clean Ta(110), O atom (in C8H10O2Ru; bonded to C, and to 3 Ta of the surface; one of 2 alike) of the adsorbed product of the step Ru(dmbd)(CO)3 → Ru(dmbd)(CO)2* + CO* (dmbd = 2,3-dimethylbutadiene), coverage 0.81 per nm² by RPBE ΔSCF on r2SCAN+rVV10 geometries (remark: its lab check passed, but had no case like this; the product may have lower forms) -> O 1s BE (vs. EF, one-point calibration to experiment) 532.16 eV
OH-terminated m-HfO2(001) (7.6 bridging OH nm⁻²), surface O atom (bonded to 2 Hf; accepting an H bond from O; 0.3 Å below the surface's top heavy atom; one of 4 alike) by HSE06 ΔSCF on r2SCAN+rVV10 geometries (remark: its lab check passed, but had no case like this) -> O 1s BE (vs. E_vac, one-point calibration to experiment) 534.66 eV, binding energy offset of the oxygen 1s photoemission peak from the substrate's own peak -0.66 eV
amorphous Al2O3 with 7.2 OH per nm², surface O atom (bonded to H and Al, and to Hf of the adsorbate; 0.1 Å below the adsorbate-free surface's top heavy atom) beside the adsorbed product of the step O-H* + HfCl4 → O-HfCl3* + HCl, coverage 0.90 per nm² by HSE06 ΔSCF on r2SCAN+rVV10 geometries (remark: its lab check passed, but had no case like this; one small patch, and a learned potential made the glass; the surface is metastable, as it has a lower form; the product may have lower forms) -> O 1s core-level binding energy (CLBE, from the surface's pre-adsorption vacuum level, aligned to one measured peak) 538.05 eV, binding energy offset of the oxygen 1s photoemission peak from the substrate's own peak 2.06 eV
monoclinic HfO2(010) between TiN(001) electrodes with 7.5 more O per nm², O atom (bonded to 3 Hf at 2.04 to 2.11 Å; 2.5 Å from the defect's centre; 4.0 Å into the monoclinic HfO2(010) from the electrode's outer plane) at F on O's site (1.6 Å into the monoclinic HfO2(010) from the electrode's outer plane) in a stack by PBEsol ΔSCF on r2SCAN geometries (remark: atoms' shifts narrowly missed their lab check; one small model of the interface; the oxide's binding energies are probably too high) -> O 1s BE (vs. EF, calibrated to one measured line) 530.75 eV